r2SCAN run on L12 NbCo3 finished: calculated density = 9.596 g/cm^3, mean nearest-neighbor separation = 2.546 Å, lattice parameter a = 3.600 Å, mean Nb–neighbor distance (12 nearest neighbors) = 2.546 Å
r2SCAN run on Al2Ga2N2PAs (Amm2), 1 + 1 superlattice finished: calculated density = 4.359 g/cm^3, mean nearest-neighbor separation = 2.081 Å, lattice parameter a = 3.509 Å, lattice constant b = 7.165 Å, lattice parameter c = 9.917 Å, mean Ga–neighbor distance (2 nearest neighbors) = 2.085 Å
r2SCAN run on MoWPt4 (Pmmn), 2 + 2 superlattice finished: calculated density = 19.32 g/cm^3, mean nearest-neighbor separation = 2.732 Å, lattice parameter a = 2.765 Å, lattice constant b = 3.966 Å, lattice parameter c = 16.62 Å, mean W–neighbor distance (12 nearest neighbors) = 2.774 Å
HSE06 run on tetragonal perovskite BaTiO3 finished: calculated density = 6.019 g/cm^3, mean nearest-neighbor separation = 2.074 Å, lattice parameter a = 3.956 Å, lattice parameter c = 4.110 Å, mean Ba–neighbor distance (8 nearest neighbors) = 2.794 Å [experiment: density = 6.08 g/cm³ (tetragonal, 293 K), a = 3.98, c = 4.01 Å (tetragonal perovskite, 298 K)]
r2SCAN run on Ti4CN (No. 51), 2/2 superlattice finished: calculated density = 4.630 g/cm^3, mean nearest-neighbor separation = 2.077 Å, lattice parameter a = 4.184 Å, lattice constant b = 4.185 Å, lattice parameter c = 8.911 Å, mean N–neighbor distance (6 nearest neighbors) = 2.086 Å
HSE06 run on BaSr2TeSeS (No. 1), 1/1 superlattice finished: calculated density = 4.504 g/cm^3, mean nearest-neighbor separation = 3.113 Å, lattice parameter a = 7.906 Å, lattice constant b = 7.932 Å, lattice parameter c = 7.936 Å, mean S–neighbor distance (6 nearest neighbors) = 3.162 Å
HSE06+D3 run on LuTaS4 (No. 10) finished: calculated density = 5.844 g/cm^3, mean nearest-neighbor separation = 2.472 Å, lattice parameter a = 5.944 Å, lattice constant b = 3.608 Å, lattice parameter c = 6.414 Å, conventional unit-cell parameter β = 90.58 deg
HSE06 run on ordered Al0.5Ga0.5N (No. 156), 1/1 superlattice finished: calculated density = 4.780 g/cm^3, mean nearest-neighbor separation = 1.902 Å, lattice parameter a = 3.138 Å, lattice parameter c = 5.079 Å, mean Ga–neighbor distance (4 nearest neighbors) = 1.935 Å, mean Al–neighbor distance (4 nearest neighbors) = 1.898 Å
r2SCAN run on NbMo5 (No. 12) finished: calculated density = 9.912 g/cm^3, mean nearest-neighbor separation = 2.728 Å, lattice parameter a = 10.04 Å, lattice constant b = 3.173 Å, lattice parameter c = 6.351 Å, conventional unit-cell parameter β = 108.4 deg
r2SCAN run on ordered Hf0.5Zr0.5GeSe4 (No. 82) finished: calculated density = 6.319 g/cm^3, mean nearest-neighbor separation = 2.479 Å, lattice parameter a = 6.272 Å, lattice parameter c = 13.99 Å, mean Ge–neighbor distance (4 nearest neighbors) = 2.432 Å
PBEsol run on Cr3Fe3N2 (No. 149), 2/2 superlattice finished: calculated density = 7.479 g/cm^3, mean nearest-neighbor separation = 1.886 Å, lattice parameter a = 4.599 Å, lattice parameter c = 8.521 Å, mean Cr–neighbor distance (2 nearest neighbors) = 1.896 Å, mean Fe–neighbor distance (2 nearest neighbors) = 1.879 Å
r2SCAN run on ZrTaV2GeSi (P4mm), 1 + 1 superlattice finished: calculated density = 8.387 g/cm^3, mean nearest-neighbor separation = 2.592 Å, lattice parameter a = 3.625 Å, lattice parameter c = 7.155 Å, mean Ta–neighbor distance (5 nearest neighbors) = 2.698 Å, mean Zr–neighbor distance (5 nearest neighbors) = 2.698 Å
r2SCAN run on ScTiCuAl3 (No. 187), 2/2 superlattice finished: calculated density = 4.014 g/cm^3, mean nearest-neighbor separation = 2.631 Å, lattice parameter a = 4.330 Å, lattice parameter c = 12.09 Å, mean Sc–neighbor distance (14 nearest neighbors) = 2.986 Å, mean Ti–neighbor distance (14 nearest neighbors) = 2.888 Å
r2SCAN run on L12 TiIr3 (No. 221) finished: calculated density = 18.16 g/cm^3, mean nearest-neighbor separation = 2.723 Å, lattice parameter a = 3.851 Å, mean Ir–neighbor distance (12 nearest neighbors) = 2.723 Å [experiment: a = 3.847 Å (L1_2)]
HSE06 run on B2AsP (No. 115), 1/1 superlattice finished: calculated density = 4.230 g/cm^3, mean nearest-neighbor separation = 1.994 Å, lattice parameter a = 3.282 Å, lattice parameter c = 4.648 Å, mean P–neighbor distance (4 nearest neighbors) = 1.977 Å, mean As–neighbor distance (4 nearest neighbors) = 2.045 Å
HSE06 run on GaPO4 (No. 82) finished: calculated density = 2.952 g/cm^3, mean nearest-neighbor separation = 1.575 Å, lattice parameter a = 4.987 Å, lattice parameter c = 7.451 Å, mean P–neighbor distance (4 nearest neighbors) = 1.526 Å [experiment: GaPO4 (α-quartz homeotype, P3121): density = 3.57 g/cm³ (single crystal, 298 K)]
r2SCAN run on PdPtZn2O4 (No. 166), 2/2 superlattice finished: calculated density = 8.985 g/cm^3, mean nearest-neighbor separation = 1.956 Å, lattice parameter a = 2.948 Å, lattice parameter c = 73.12 Å, mean Pd–neighbor distance (2 nearest neighbors) = 1.933 Å, mean Pt–neighbor distance (2 nearest neighbors) = 1.938 Å
r2SCAN run on ordered CuIn0.5Al0.5STe0.5Se0.5 (No. 1), 3/3 superlattice finished: calculated density = 4.960 g/cm^3, mean nearest-neighbor separation = 2.367 Å, lattice parameter a = 5.649 Å, lattice constant b = 5.669 Å, lattice parameter c = 17.35 Å, mean Se–neighbor distance (4 nearest neighbors) = 2.493 Å
r2SCAN run on Sc4Hf2TlIn (P4/mmm), 1 + 1 superlattice finished: calculated density = 7.752 g/cm^3, mean nearest-neighbor separation = 3.124 Å, lattice parameter a = 3.312 Å, lattice parameter c = 16.72 Å, mean In–neighbor distance (12 nearest neighbors) = 3.174 Å, mean Tl–neighbor distance (12 nearest neighbors) = 3.181 Å
r2SCAN run on Ru2BiSb (No. 26), 1/1 superlattice finished: calculated density = 11.32 g/cm^3, mean nearest-neighbor separation = 2.656 Å, lattice parameter a = 3.948 Å, lattice constant b = 6.711 Å, lattice parameter c = 5.901 Å, mean Sb–neighbor distance (6 nearest neighbors) = 2.719 Å
r2SCAN run on AgAuC2O6 (No. 148), 1/1 superlattice finished: calculated density = 6.087 g/cm^3, mean nearest-neighbor separation = 1.494 Å, lattice parameter a = 4.973 Å, lattice parameter c = 16.23 Å, mean Ag–neighbor distance (6 nearest neighbors) = 2.338 Å, mean Au–neighbor distance (6 nearest neighbors) = 2.277 Å
r2SCAN run on ordered Ba0.5Ca0.5Ag2Ge2 (No. 129), 2/2 superlattice finished: calculated density = 6.874 g/cm^3, mean nearest-neighbor separation = 2.731 Å, lattice parameter a = 4.485 Å, lattice parameter c = 21.60 Å, mean Ba–neighbor distance (16 nearest neighbors) = 3.491 Å, mean Ca–neighbor distance (16 nearest neighbors) = 3.423 Å
PBEsol run on Ca2Mn2SbAsH2 (No. 99), 1/1 superlattice (remark: not the ground state) finished: calculated density = 5.155 g/cm^3, mean nearest-neighbor separation = 2.343 Å, lattice parameter a = 3.874 Å, lattice parameter c = 8.344 Å, mean As–neighbor distance (4 nearest neighbors) = 2.388 Å, mean Sb–neighbor distance (4 nearest neighbors) = 2.561 Å
r2SCAN run on AgCuZrS3 (Cmcm) finished: calculated density = 5.337 g/cm^3, mean nearest-neighbor separation = 2.431 Å, lattice parameter a = 3.668 Å, lattice constant b = 12.38 Å, lattice parameter c = 9.835 Å, mean Ag–neighbor distance (6 nearest neighbors) = 2.894 Å
HSE06 run on ordered ZnSe0.5S0.5 (No. 115), 2/2 superlattice finished: calculated density = 4.665 g/cm^3, mean nearest-neighbor separation = 2.399 Å, lattice parameter a = 3.936 Å, lattice parameter c = 11.11 Å, mean S–neighbor distance (4 nearest neighbors) = 2.368 Å, mean Se–neighbor distance (4 nearest neighbors) = 2.451 Å
r2SCAN run on WV2Re2Al (No. 44), 1/1 superlattice finished: calculated density = 12.85 g/cm^3, mean nearest-neighbor separation = 2.617 Å, lattice parameter a = 4.905 Å, lattice constant b = 5.117 Å, lattice parameter c = 7.058 Å, mean Re–neighbor distance (6 nearest neighbors) = 2.520 Å
r2SCAN run on Co2Cu3Pd3 (No. 47), 1/1 superlattice finished: calculated density = 10.05 g/cm^3, mean nearest-neighbor separation = 2.567 Å, lattice parameter a = 3.504 Å, lattice constant b = 3.830 Å, lattice parameter c = 7.727 Å, mean Cu–neighbor distance (12 nearest neighbors) = 2.630 Å
r2SCAN+rVV10 run on GeIBr (No. 164), 2/2 superlattice finished: calculated density = 4.797 g/cm^3, mean nearest-neighbor separation = 2.881 Å, lattice parameter a = 4.119 Å, lattice parameter c = 13.17 Å, mean I–neighbor distance (3 nearest neighbors) = 2.987 Å, mean Br–neighbor distance (3 nearest neighbors) = 2.829 Å
r2SCAN run on MoWAg2CuAl3 (No. 6), 2/2 superlattice finished: calculated density = 8.771 g/cm^3, mean nearest-neighbor separation = 2.684 Å, lattice parameter a = 7.618 Å, lattice constant b = 3.805 Å, lattice parameter c = 8.361 Å, conventional unit-cell parameter β = 90.00 deg
r2SCAN run on NiPtAu2Ag4 (No. 6), 1/1 superlattice finished: calculated density = 13.83 g/cm^3, mean nearest-neighbor separation = 2.775 Å, lattice parameter a = 4.863 Å, lattice constant b = 2.858 Å, lattice parameter c = 9.490 Å, conventional unit-cell parameter β = 100.7 deg
PBEsol run on ZrMnGeC (No. 187) finished: calculated density = 7.250 g/cm^3, mean nearest-neighbor separation = 2.237 Å, lattice parameter a = 3.148 Å, lattice parameter c = 12.32 Å, mean Ge–neighbor distance (6 nearest neighbors) = 2.705 Å
PBEsol run on Ni2N (No. 58) finished: calculated density = 7.840 g/cm^3, mean nearest-neighbor separation = 1.861 Å, lattice parameter a = 4.196 Å, lattice constant b = 4.790 Å, lattice parameter c = 2.769 Å, mean Ni–neighbor distance (3 nearest neighbors) = 1.909 Å